First-principles data

With PBEsol, we obtain for a neutral V_Al center in gamma-lithium aluminate (32-atom cell) a M_tot per cell of 3 Bohr magnetons and a largest atomic spin magnetic moment of 0.516 Bohr magnetons.
With PBE, we obtain for the (11-20) facet of rhombohedral Cs4PBr [R-3m] (15.6 Å film) an E_surf of 0.1 J/m^2.
Calculations on a freestanding sheet of 1T-hafnium diselenide (2 layers) with r2SCAN+rVV10 yield an electron affinity (EA) of 5.1 eV.
Calculations on Cd3ZnSeSTe2 [Cm] with PBE+D4 yield a theoretical energy gap of 0.5 eV.
Calculations on a freestanding sheet of 3R-tungsten disulfide (1 layer) with PBE+D3(BJ) yield an enthalpy of formation of -0.9 eV per atom.
Calculations on orthorhombic Ru2CoNi3Al6 [Cmmm] with PBEsol yield a theoretical energy gap of 0.0 eV.
Calculations on the (001) surface of open-framework Si (Si24) [Cmcm] (6.3 Å film, hydrogen-capped) with HSE06 yield a VBM depth below vacuum of 4.9 eV.
With PBEsol, we obtain for AlGa3N4 [P-43m] an incompressibility of 191 GPa.